Crystal  Space group  System  Functional  Remark  Substitution energy [eV]
B8N3P4As  Pmm2  Ge substituting for B (site 1 of 6), 1 in 32  r2SCAN+rVV10  -  2.8
CrTiHf2N4  I-4m2, #119  W at the Cr position (WCr), sublattice concentration 1/4  GGA-PBEsol  -  0.8
β-Ta2N  -  Sr at the Ta position (SrTa), sublattice concentration 1/18  r2SCAN+rVV10  doubtful: it includes the strain energy of another functional's geometry  3.6
La2HfO5  Cmcm  Y substituting for La, 1 in 8  GGA-PBEsol  -  -0.3